First-principles data

## InAlO3 in R3c
r2SCAN+D3(BJ) results
remark: doubtful: it includes the strain energy of another functional's geometry
E_form: -2.60 eV/atom

## InAgAuCu in #123, 2/2 SL
PBEsol results
E_form: -0.07 eV/atom

## TaBaO3 in #221
r2SCAN results
remark: doubtful: it includes the strain energy of another functional's geometry
E_form: -3.14 eV/atom

## NiCoSi2Ge2 in #99, 1/1 SL
rSCAN results
remark: doubtful: it includes the strain energy of another functional's geometry
E_form: -0.23 eV/atom

## Si3GeSn2 in Cm
PBEsol results
E_form: 0.10 eV/atom

## Fe4RuPd in #65, 1/1 SL
MACE-MPA-0 (machine-learned potential) results
E_form: 0.12 eV/atom

## Cd2ZnS3 in P3m1
revPBE+D3(BJ) results
remark: doubtful: it includes the strain energy of another functional's geometry
E_form: -0.71 eV/atom

## Ge2SnSiO8 in P1, 1 + 1 superlattice
MACE-MPA-0 (machine-learned potential) results
E_form: -2.01 eV/atom

## SnTiSr2O6 in #123
SevenNet-l3i5 (machine-learned potential) results
E_form: -2.66 eV/atom

## ZrHfC2 in #12
r2SCAN+rVV10 results
remark: doubtful: it includes the strain energy of another functional's geometry
E_form: -1.13 eV/atom

## MoCrAlC in P63mc
PET-OMat-S (machine-learned potential) results
E_form: -0.20 eV/atom

## TiNbTaCN2 in #6, 1/1 SL
TPSS results
remark: doubtful: it includes the strain energy of another functional's geometry
E_form: -0.91 eV/atom

## BiCd4AsCl2 in #156, 2/2 SL
PET-MAD-S 1.6 (machine-learned potential) results
E_form: -0.41 eV/atom

## EuSrSi4 in #119
SevenNet-l3i5 (machine-learned potential) results
E_form: -0.44 eV/atom

## CoFeB2 in #31
PBE results
E_form: -0.37 eV/atom

## InAlCa in #115, 2/2 SL
PBEsol results
E_form: -0.35 eV/atom

## RhCo in #129, 2/2 SL
PET-OMat-S (machine-learned potential) results
E_form: 0.05 eV/atom

## MgSrF4 in #123
PBEsol+D3(BJ) results
remark: doubtful: it includes the strain energy of another functional's geometry
E_form: -3.76 eV/atom

## Ni2PtRuGe4 in #6
PBEsol results
E_form: -0.38 eV/atom

## AlGaIn2As4 in #115
PET-MAD-S 1.6 (machine-learned potential) results
E_form: -0.44 eV/atom

## CdHgSSe in R3m
AM05 results
E_form: -0.42 eV/atom

## Ge2SiCAs4O2 in #1, 1/1 SL
PBEsol results
E_form: -0.23 eV/atom

## ZnSnSbAs in P-4, 2 + 2 superlattice
r2SCAN results
E_form: -0.16 eV/atom

## MnCuCdIn in P4mm
PBEsol results
E_form: 0.17 eV/atom

## CdSnRb2I6 in #83
AM05 results
remark: doubtful: it includes the strain energy of another functional's geometry
E_form: -0.97 eV/atom

## Al2YSiGe in #156, 3/3 SL
PET-OMat-S (machine-learned potential) results
E_form: -0.40 eV/atom

## vacancy-ordered double perovskite SnRb2Cl6
PBEsol results
E_form: -1.56 eV/atom
observed: formation enthalpy -1529 kJ/mol (single crystal, 298 K)

## Ga2InAsSb2 in #156
PBE results
remark: doubtful: it includes the strain energy of another functional's geometry
E_form: -0.19 eV/atom

## NiCoFe2B4 in #26, 2/2 SL
PET-OMat-S (machine-learned potential) results
E_form: -0.34 eV/atom

## CuSrBaO2Te in #99, 1/1 SL
MACE-MPA-0 (machine-learned potential) results
E_form: -1.80 eV/atom

## ZrTiSi2 in Pmc21, 4 + 4 superlattice
WC results
remark: doubtful: it includes the strain energy of another functional's geometry
E_form: -0.89 eV/atom

## Sc2CsCAs in #99
PBEsol results
E_form: -0.44 eV/atom